DFT results

MS2 gives cubic intermetallic Hf$_3$V in Fm$\bar{3}$m, #225 (remark: doubtful: it includes the strain energy of another functional's geometry) an energy of mixing from V and Hf in the Im-3m structure of 21.72 meV/atom.